## CdAsP (I212121, No. 24)
derived from a search for surface states (r²SCAN) results
remark: may differ on a face or cut of like energy
share of the crystal's semilocal gap that the face keeps: 38 %

## theta-TaN (P-6m2)
r²SCAN results
density: 15.03 g/cm³
energy above competing phases: 20 meV/atom
cohesive energy: 7.67 eV/atom
lab value: TaN (hexagonal): density = 13.7 g/cm³ (298 K); TaN (hexagonal, P-62m): cohesive energy = 7.8 eV per atom (atomization enthalpy at 298 K, thermochemical cycle)

## Sc4In2N (I4/mmm, No. 139)
r²SCAN+rVV10 results
shear modulus: 28 GPa
Young's modulus: 77 GPa

## BaPdGe3(001) surface (I4mm, No. 107)
r²SCAN results
surface energy: 0.89 J/m2

## Cu2InAlSeS3 (P1, No. 1), Ni-for-In substitution (NiIn)
the study of a defect (r²SCAN, against HSE06's band edges) results
defect's formation energy in mid-gap, under the growth that favours it: 0.31 eV
defect's formation energy in mid-gap on its cheapest site, under the growth that favours it: 0.31 eV

## Ti4C3(311) surface (C2/m, No. 12)
r²SCAN results
work function: 3.49 eV

## K3AuGe4 (Pmmn, No. 59)
r²SCAN+rVV10 results
elongation of the equilibrium shape: 1.556
flatness of the equilibrium shape: 1.13
share of the equilibrium shape on its main form of face: 42 %
mean surface energy of the equilibrium shape: 0.43 J/m²
formation energy of a 5 nm particle: -0.191 eV per atom
sphericity of the equilibrium shape: 0.90

## MgTi11O20 (Cm)
r²SCAN+U results
largest atomic moment: 0.66 μB
magnetisation: 0.00 T
lead of parallel spins over the best other order: -2 meV per magnetic atom

## PbSc2S4 (Pnma, No. 62)
r²SCAN+rVV10 results
formation energy: -1.79 eV/atom

## Sm3ThAs4 (Cmmm, No. 65)
r²SCAN+rVV10 results
shear modulus: 57 GPa
Young's modulus: 140 GPa

## Fe5Co (Cmmm, No. 65), O interstitial defect (O_i)
r²SCAN results
remark: with a doubt in its output
binding energy of one added O atom: 1.15 eV

## Ag3SiS4 (I-42m, No. 121), neutral vacancy on the Ag sublattice (VAg), Ag-rich regime
r²SCAN+rVV10 results
formation energy: 1.16 eV

## SrCu3Ga2(100) surface (Cmcm, No. 63)
r²SCAN results
remark: on the SrCu side of (100), N next to Sr, H to Cu and Sr
barrier to splitting adsorbed NH3 in r2SCAN: 0.62 eV
transition-state energy for splitting NH3 in r2SCAN: -0.12 eV

## CeIrCu (Imma, No. 74)
r²SCAN results
shear modulus: 49 GPa
Young's modulus: 133 GPa

## Ca2WO5 (P21/c, No. 14)
HSE results
calculated band gap: 4.37 eV

## LaAlH6 (R-3m)
r²SCAN results
volume: 9.7 Å³/atom

## Hf6Pd7Al16 (Fm-3m)
r²SCAN results
magnetic moment: 0.00 μB/atom

## CaAl2Se4 (Cccm)
HSE results
calculated band gap: 3.90 eV

## YMg8Cu4 (I4/mmm, No. 139)
r²SCAN+rVV10 results
magnetic moment: 0.00 μB/atom

## CdGa4As4Se (R3m, No. 160)
r²SCAN+rVV10 results
magnetic moment: 0.00 μB/atom

## Sc15W16MoN48 (P1, No. 1)
r²SCANh results
density: 7.90 g/cm³
energy above competing phases: 73 meV/atom

## La2Hf2O7 (P21/c)
r²SCAN results
magnetic moment: 0.00 μB/atom

## magnesium germanium arsenide (I-42d, No. 122)
r²SCAN+rVV10 results
binding energy of a hydrogen-like donor: 10.6 meV
orbital radius of a hydrogen-like donor: 56.7 Å
static permittivity that screens a point charge: 12.0

## Pd2Cu5(31-2) surface (C2/c, No. 15)
r²SCAN results
work function: 4.77 eV

## LaRuGe3(100) surface (I4mm, No. 107)
r²SCAN results
surface energy: 1.17 J/m2

## Hf2AlN MAX phase
DFT-LDA results
volume: 15.1 Å³/atom

## Sc2NbCrC3 (Cmcm, No. 63)
r²SCAN results
volume: 12.7 Å³/atom

## AgSb15Si16Te48 (R3, No. 146)
r²SCAN+rVV10 results
volume: 32.0 Å³/atom

## Ta2C (Pbcn), (111) surface
r²SCAN results
adsorption energy of H by r2SCAN: -1.29 eV
adsorption energy of Cl by r2SCAN: -3.00 eV
adsorption energy of H less that of Cl by r2SCAN: 1.71 eV

## KBa4Sb3O (I4/mcm, No. 140), neutral vacancy on the Ba sublattice (VBa)
r²SCAN+rVV10 results
change of the net moment by a vacancy: 1.92 μB

## ScBe5 (P6/mmm, No. 191)
r²SCAN results
volume: 10.4 Å³/atom

## stannite CuZn2GaSe4 (I-42m)
r²SCAN results
volume: 22.2 Å³/atom